DFT results

Calculations on SiH$_{3}$Cl* → SiH$_{3}$* + Cl* (MnP-type RhSi(011), b < a < c, Si-terminated, precovered with 12.6 Si nm⁻²) (A = 1.58 nm²) with harmonic transition-state theory on optB88-vdW//rev-vdW-DF2 (remark: the same calculation in rev-vdW-DF2 missed its lab check on clean surfaces' barriers; the search may have missed a lower arrangement of the layer) yield a log₁₀ of the forward rate constant k$_{f}$ (s⁻¹) at 200 °C of 6.1, a log₁₀ of the forward rate constant k$_{f}$ (s⁻¹) at 300 °C of 7.0, a log₁₀ of the forward rate constant k$_{f}$ (s⁻¹) at 400 °C of 7.7 and a log10 γ at 300 °C, γ = reaction probability per gas-surface collision of -4.6.
With PBEsol + Landauer transport, we obtain for copper at the Σ5 [001](310) symmetrical tilt grain boundary in fcc iridium (Ir-site substitution, solute areal density 4.28 nm⁻²) (remark: the same calculation in r2SCAN missed its lab check on pure metals' clean boundaries; may not be converged) an excess specific resistance relative to the clean boundary of -0.061 fΩ m², a specific resistance of 0.723 fΩ m², an average reflection probability R of 59.8 % and an area-normalised Landauer conductance, G/A of 0.8268 ×10¹⁵ S/m².
Calculations on TS3 of the acid hydrolysis of the Si-N bond in SiF$_{3}$-NHBH$_{2}$ (a SiBN cluster model) with H$_{3}$O⁺ in water (3 further explicit waters, etchant at 1 mol/L, associative path; at this point: H transfer) with B3LYP-D4/C-PCM yield an internuclear distance of the scissile Si–N bond to the leaving group of 1.849 angstrom and a modulus of the imaginary frequency ω$_{i}$ of 961 1/cm.
With r2SCAN+rVV10, we obtain for 1L Al$_{2}$S$_{2}$Se (α-In$_{2}$Se$_{3}$ prototype, bottom→top S-Al-Se-Al-S) (in a form with sixfold metals and the middle anion off-centre, on its own relaxed lattice) (remark: not checked against measurements) a total energy minus that of the polar structure of 10.72 meV per 5-atom cell.
With r²SCAN, we obtain for a $\mathrm{Mg_{Zr}}$-$\mathrm{N_{O}}$ pair in m-zirconium oxide (net charge 0, oxygen site of coordination number 3, defect symmetry C1) a N-O bond distance at the defect site of 1.376 angstrom and a total magnetic moment (spin contribution) of 1 μ_B.
Calculations on an ordered alloy with V on 1 of 16 W sites in W (space group Im-3m) (neutral W15V cell of symmetry Pm-3m, in tension along [100], other stresses relaxed) with r²SCAN yield a transverse strain along [010] at 1% tensile strain of -0.3 %, a transverse strain along [010] at 2.5% tensile strain of -0.6 %, a transverse strain along [010] at 5% tensile strain of -1.3 %, a transverse strain along [010] at 7.5% tensile strain of -2.0 %, a transverse strain along [010] at 10% tensile strain of -2.7 % and a transverse strain along [010] at 12.5% tensile strain of -3.5 %.
With r²SCAN, we obtain for polar orthorhombic ZrO$_{2}$ (S.G. 29, Pca21), 1.56% O site vacancies, uncompensated (film normal (111), 0% biaxial strain, Zr$_{32}$O$_{63}$ supercell, collective polarization reversal by polar-spacer layer role swap) (remark: not checked against measurements) a polarisation switching barrier of 40.1 meV per formula unit, a reaction energy of polarization switching, E$_{final}$ − E$_{initial}$, without dopant rearrangement of 7.9 meV per formula unit and a spontaneous polarisation along c, taken as half the switched charge of 52.4 μC/cm².
With PBEsol on HSE06 geometries, we obtain for a $\mathrm{Si_{As}}$-$\mathrm{v_{As}}$ pair in gallium(III) arsenide (GaAs) (charge -1, spin 1/2, about C1 symmetry, nucleus: Ga with 3 As at 2.50 to 2.62 Å and 1 Ga at 2.90 Å, 3.58 Å from the atom with the most spin) (remark: this charge is never the stable one) a local spin population from Voronoi analysis of 0.043 electrons.
With RPBE//r2SCAN+rVV10, we obtain for the etch step (*N)2(*NH)SiF + HF(g) + NH3(g) → (*N)(*NH)SiF2 + *NH + NH3(g) (HF breaking the Si-N back bond (to *N), with NH3 as the proton's relay) on β-Si3N4(0001) with 6.0 F and 6.0 NH per nm² (1.50 nm² cell) (remark: r2SCAN+rVV10 missed its lab check on barriers) a barrier height ΔE‡ above the adsorbed pre-reaction complex of 1.39 eV and a barrier height relative to the separated reactants of 0.84 eV.
With rev-vdW-DF2 on r2SCAN+rVV10 geometries, we obtain for single Re atom on unsupported 1H-phase WSe$_{2}$ monolayer with one substitutional O at an upper-face Se site (remark: the same calculation in r2SCAN+rVV10 missed its lab check) a saddle-point energy for permeation relative to the free atom of -1.41 eV and an energy change from an adatom on the pristine sheet to the transition state for crossing the sheet of -0.46 eV.
Calculations on the AbbA CbA-stacked ZrSSe/GaSe heterobilayer with ZrSSe on top (S-Zr-Se from the bottom) (bottom-up stacking notation, uppercase anions, strained into a commensurate 1×1 cell) with rev-vdW-DF2 (remark: not checked against measurements) yield an electrostatic potential offset between vacuum plateaus (top minus bottom) of -95.2 mV, a wavenumber of the rigid-layer shear mode of 16.1 1/cm and a layer-breathing mode (LBM) frequency for rigid layers of 30.4 1/cm.
With harmonic transition-state theory on RPBE//rev-vdW-DF2, we obtain for the surface reaction CCCC(C)O* → CCCCC* + O* over η2-CuAl(001) (Al/Cu termination, b < c < a setting) (remark: the surface itself rearranges) a log₁₀ of the forward rate constant k$_{f}$ (s⁻¹) at 200 °C of -0.1, a log₁₀ of the forward rate constant k$_{f}$ (s⁻¹) at 300 °C of 2.3, a log₁₀ of the forward rate constant k$_{f}$ (s⁻¹) at 400 °C of 4.0 and a log10 k$_{b}$ (s⁻¹ per site, unit coverages) at 300 °C of -7.0.
Calculations on tin-doped tetragonal-phase ZrO$_{2}$ (P42/nmc), doping level 6.25% of cation sites (film constrained in plane to the (111) net of the polar phase, biaxially strained by 0%, own lowest-energy orientation, alloy modeled by one Zr$_{30}$Sn$_{2}$O$_{64}$ SQS) with r2SCAN+rVV10 yield an effective coordination of Sn atoms of 5.4, an average bond length l$_{av}$ of Sn of 2.059 angstrom, an effective coordination of Zr atoms of 6.5, an average bond length l$_{av}$ of Zr of 2.150 angstrom, an effective coordination of O atoms of 3.2 and an average bond length l$_{av}$ of O of 2.145 angstrom.
With ωB97M-V//ωB97X-D3(BJ), we obtain for the gas-phase oxidative addition TaHCp2 + H2O → TaH2Cp2(OH) an Eckart transmission coefficient at 100 °C for the highest-energy transition state of the singlet path of 3, an Eckart transmission coefficient at 200 °C for the highest-energy transition state of the singlet path of 2, an Eckart transmission coefficient at 300 °C for the highest-energy transition state of the singlet path of 1.6 and an Eckart transmission coefficient at 400 °C for the highest-energy transition state of the singlet path of 1.4.
Calculations on conversion of surface-bound Rh(N,N′-dimethylacetamidinato)(CO)$_{2}$ into Rh(CH$_{3}$NC(CH$_{3}$)NCH$_{2}$)(CO)$_{2}$* and an adsorbed H atom on a (111) rhodium surface with 10.2 coadsorbed Si atoms per nm² (1.57 nm² cell, Me-amd: N,N'-dimethylacetamidinate) with RPBE//rev-vdW-DF2 (remark: the surface itself rearranges) yield a forward activation barrier from the adsorbed reactant of 1.56 eV.
Calculations on an O atom (bonded to 4 In at 2.15 to 2.22 Å) in amorphous In-Ga mixed oxide with a molar In-to-Ga ratio of 3:1 (melt-quench model no. 5, without defects) with LAK on r2SCAN geometries (remark: such values missed their lab check; a learned potential made the glass) yield a ¹⁷O quadrupolar coupling constant C_Q of -1.77 MHz.